DFT results

compound	symmetry	system	functional	remark	γ_surf [J/m^2]	measured
Zr4NbGa3	I4/mcm	(101) surface plane, 7.0 Å thick film	DFT (PBEsol)	-	2.00	-
Ti4SiBi2	I4/mcm	(101) surface, 4.4 Å film	optB88-vdW	doubtful: it includes the strain energy of another functional's geometry	1.42	-
In2Sn	C2/m	(001) surface, 19.5 Å film	DFT (PBEsol)	-	0.47	-
FeGa2Al6	P-62m	(10-10) surface, 12.1 Å film	SevenNet-l3i5 (machine-learned potential)	-	0.61	-
Mg5Zn	P4/mmm	(110) surface plane, 4.5 Å thick film	PET-OMat-S (machine-learned potential)	-	0.65	-
Mn2Fe4Ni	R-3m	(11-20) surface, 3.6 Å film	MEAM (force field)	-	2.07	-
AgCuAu2Sn2	Cmme	(110) surface plane, 8.0 Å thick film	vdW-DF-C09	doubtful: it includes the strain energy of another functional's geometry	1.05	-
LaNiAgSi2	P4/nmm	(100) surface plane, 8.3 Å thick film	DFT (r2SCAN)	-	1.45	-
nickel (Ni)	-	(111) surface plane, 10.0 Å thick film	DFT (r2SCAN)	doubtful: it includes the strain energy of another functional's geometry	2.11	Ni (Fm-3m): mean surface energy 2.28 J/m² (solid-vapor surface)
Pt5Pd	P4/mmm	(110) surface plane, 7.8 Å thick film	DFT (PBEsol)	-	2.18	-
Bi2Se2Te	Immm	(100) surface plane, 10.6 Å thick film	CHGNet 0.3.0 (machine-learned potential)	-	0.19	-
AuZn5	P-62m	(10-10) surface, 8.2 Å film	DFT (r2SCAN)	-	0.97	-